DFT results

otherwise H-covered Si(110), band of the antisymmetric deformation of SiH3 bonded to Si (2 modes per cell) at the reacting site before the step SiH3* → SiH* + H2(g) (at two bonded surface atoms (Si-SiH3 and Si-H)), 1.3 nm² cell
functional: r2SCAN+rVV10
remark: not checked against measurements; this method's intensities are noisy on Si and Ge, and weak ones by twofold or more
infrared intensity (per cell, field normal to the surface): 2.7 km/mol

YRu2Si2 (No. 139), single-crystalline, specularity parameter p = 0, average over crystal orientations
functional: r2SCAN + a Boltzmann size-effect model
remark: not checked against measurements; its bulk resistivity comes from a calculation that missed its lab check
square-wire resistivity at 295 K (5 nm wide): 43.5 μΩ cm
square-wire resistivity at 295 K (10 nm wide): 29.5 μΩ cm
square-wire resistivity at 295 K (20 nm wide): 22.4 μΩ cm
square-wire resistivity at 295 K (50 nm wide): 18.4 μΩ cm

the gas-phase reaction AlMe3 + NH3 → AlMe2(NH2) + CH4
functional: PBE0-D3(BJ)
remark: not checked against measurements; the barrier from the reactants' complex may be much higher
activation enthalpy at 298 K (one step, from separated reactants): 3.7 kJ/mol
activation entropy at 298 K and 1 bar (one step, from separated reactants): -155 J/(mol K)

Ru2B3 (No. 194), crystal structure from r2SCAN
functional: r2SCAN + SOC
product ρλ of resistivity and mean free path (constant mean free path, along a): 13.1 ×10⁻¹⁶ Ω m²
product ρλ of resistivity and mean free path (constant mean free path, along c): 19.7 ×10⁻¹⁶ Ω m²
product ρλ of resistivity and mean free path (constant mean free path, from the conductivity's mean over directions): 14.8 ×10⁻¹⁶ Ω m²

Mo(110) (clean surface), ordered monolayer of the sulfonic acid C18H38O3S (R-SO3H → RSO3* + ½ H2, R = octadecyl), 3.58 molecules/nm², 1 per cell
functional: optB88-vdW on rev-vdW-DF2 geometries
remark: this kind of calculation missed its lab check; such changes were mostly too negative; noisy by about 0.05 eV
change in work function on coating: -2.68 eV

AlN(0001), with NH2 on three in four of the top Al atoms and NH3 on the rest, reaction Ru(C6H6)(chd) → Ru(C6H6)* + chd (Ru(C6H6)(chd) = (benzene)(1,3-cyclohexadiene)ruthenium), 1.00 nm² cell, gas at 10 Pa
functional: transition-state theory on r2SCAN+rVV10
remark: not checked against measurements; the polar slab has an unscreened field
Arrhenius activation energy of desorption of the gaseous product (250 °C): 0.56 eV
log10 of the prefactor of desorption of the gaseous product in s⁻¹ (250 °C): 16.3
log10 of the rate constant of desorption of the gaseous product in s⁻¹ (250 °C): 10.9

(benzene)(1,3-cyclohexadiene)ruthenium adsorbed on dried amorphous SiO2, with strained, exposed Si and 1.4 free OH per nm², molecular adsorption, coverage 0.69 nm⁻²
functional: r2SCAN+rVV10
remark: one small patch, and a learned potential made the glass; the surface is metastable, as it has a lower form
deformation energy of the surface: 1.73 eV
deformation energy of the adsorbate: 2.11 eV
interaction energy of the deformed adsorbate and surface: -4.92 eV
nonlocal dispersion term of the adsorption energy: -0.51 eV

H-covered Ge(001)-2×1, strained by +1.5% in its plane, reaction H* + H* → H2(g) (recombinative desorption) at neighbouring atoms of two dimers in one row (Ge-H and Ge-H), 2.64 nm² cell
functional: transition-state theory on RPBE//r2SCAN+rVV10
remark: r2SCAN+rVV10 missed its lab check on barriers
log10 of the rate constant of crossing the barrier in s⁻¹ (300 °C): 1.2
log10 of the rate constant of crossing the barrier in s⁻¹ (400 °C): 3.0
log10 of the rate constant of crossing the barrier in s⁻¹ (500 °C): 4.3

gas-phase dissociative ionization e⁻ + Ga(allyl)Me → Ga(allyl)⁺ + CH3 + 2 e⁻
functional: ωB97M-V//ωB97X-D3(BJ)
remark: not checked against measurements
thermochemical threshold energy at 0 K: 8.40 eV

annealed F adlayer on CsCl-type NiAl(110), randomly deposited, areal density 7.5 atoms/nm², configurational average (2 samples), supercell area A = 93 Å²
functional: r2SCAN + Boltzmann transport
remark: this method missed its lab check on pure metals
diffuseness 1 - p of electron scattering (share of drift momentum lost, 0 if specular): 0.756
added resistivity times thickness per surface of a thick film (averaged over current directions): 10.47 μΩ cm nm
added resistivity times thickness per surface of a thick film (current along [001]): 7.43 μΩ cm nm
added resistivity times thickness per surface of a thick film (current along [1-10]): 13.52 μΩ cm nm

gaseous NiCl2(NHMe2), name: dichloro(dimethylamine)nickel
functional: ωB97M-V//ωB97X-D3(BJ)
remark: not checked against measurements
vertical electron affinity: 1.78 eV
adiabatic electron affinity: 1.92 eV
anion vertical detachment energy: 2.06 eV

gas-phase oxidative addition Mo(CH2CHCH2)Cp(CO) + H2 → MoH2(CH2CHCH2)Cp(CO)
functional: r2SCAN-D4//ωB97X-D3(BJ)
remark: the same calculation in ωB97M-V missed its lab check on activation energies
transition-state enthalpy at 298 K (relative to the separated reactants, singlet path, step 2 of 2): -89.1 kJ/mol

interstitial H in non-crystalline InGaZnO4, S7 (168-atom structural model)
functional: HSE06 (relaxed in HSE06)
remark: a learned potential made the glass; not checked against measurements; the RPA puts such levels lower in energy
transition level below conduction band (+1/-1, between each charge's most stable site, counting only the hydride at -1): -0.81 eV
transition level below conduction band (+1/-1, between each charge's most stable site): -0.47 eV

electron-capture-induced dissociation of vapor-phase Pd(CO) into CO and Pd⁻
functional: ωB97M-V//ωB97X-D3(BJ)
remark: not checked against measurements
thermochemical threshold energy at 0 K: 1.32 eV

zinc- and silicon-codoped wurtzite Al0.75Sc0.25N, with 8.33% and 8.33% of cation sites occupied, respectively, cell and ions relaxed to zero stress, one Al28Sc12Si4Zn4N48 SQS cell, single ferroelectric domain
functional: HSE
remark: not checked against measurements
piezoelectric constant e33: 2.13 C/m²
piezoelectric constant e31: -0.67 C/m²
piezoelectric constant e15: -0.29 C/m²
piezoelectric constant e31,f of a clamped film: -1.73 C/m²

the gas-phase ion-pair formation e⁻ + Mo(iPrCp)2H → Mo(iPrCp)H⁺ + iPrCp⁻ + e⁻
functional: ωB97M-V//ωB97X-D3(BJ)
remark: not checked against measurements; a ground state's spin is unsure
thermochemical threshold energy at 0 K: 9.37 eV

Σ3 asymmetric tilt grain boundary in face-centred cubic copper that joins an (33-1) plane to an (1 1 13) plane about the [1-10] tilt axis
functional: r²SCAN
shortest Cu-Cu distance: 2.39 Å

magnesium- and zirconium-codoped wurtzite GaN, with 25% and 25% of cation sites occupied, respectively, stress-free, Ga24Mg12Zr12N48 SQS supercell, one configuration
functional: r2SCAN+rVV10
remark: not checked against measurements
electromechanical coupling kt²: 23.4 %

BaAg2 (No. 191), crystal structure from r2SCAN
functional: r2SCAN + SOC
mean Fermi velocity: 7.64 ×10⁵ m/s

m-hafnium dioxide, silicon at the hafnium position neighboring nitrogen at the oxygen position (SiHf–NO), charge 0, spin 1/2, on the O site with 4 Hf at a mean 2.20 Å, about C1 symmetry, nucleus: O with 3 Hf at 2.04 to 2.12 Å, 3.16 Å from the atom with the most spin
functional: r2SCAN on HSE06 geometries
remark: this charge is never the stable one
quadrupole coupling eQVzz/h of ¹⁷O: -0.58 MHz
net spin on the atom (in its Voronoi cell): 0.016 electrons

gaseous SnMeCl3
functional: PBE0-D3(BJ)
Sn-C distance (centre to ligand): 2.114 Å
Sn-Cl distance (centre to ligand): 2.311 Å
intrinsic atomic orbital charge on the central Sn: 1.29 e
Bader charge on the central Sn: 1.93 e

interstitial H in amorphous In-Ga oxide (In:Ga = 1:5), charge +1, as a hydroxyl whose O is bonded to Ga at 2.02 Å, Ga at 2.15 Å, In at 2.32 Å, with the next O 1.68 Å from H
functional: r²SCAN
remark: a learned potential made the glass; this method's wavenumbers just missed their lab check
harmonic O-H stretch wavenumber: 3214 cm-1
O-H bond length: 0.991 Å
Bader charge of H: 0.63 e

ionization equilibrium [PO2(OH)2]⁻ ⇌ H⁺ + [PO3(OH)]²⁻ in water
functional: PBE0-D3(BJ)/SMD//B3LYP-D4 with no outer waters and a literature proton hydration energy
remark: the same calculation in ωB97M-V/SMD missed its lab check; the method's mean absolute error on like measurements is 4.1 log units
pKa at 25 °C: 14.0

amorphous phase of In-Ga-Zn-O with 3:1:1 cation stoichiometry, O atom (of a hydroxyl; neighbours Ga at 1.94 Å (which has 4 O), Zn at 2.06 Å (4 O); H at 0.972 Å; 0.97 Å from the defect) at interstitial H (charge +1; as a hydroxyl; nearest metals Ga at 2.4 Å, Zn at 2.7 Å, Zn at 2.8 Å, Zn at 2.9 Å and Ga at 3.0 Å)
functional: r2SCAN ΔSCF
remark: a learned potential made the glass; without the cell's charged background, about 0.2 eV higher per unit of positive charge
core-level O 1s binding-energy shift (relative to its element's mean in the defect-free film): 1.87 eV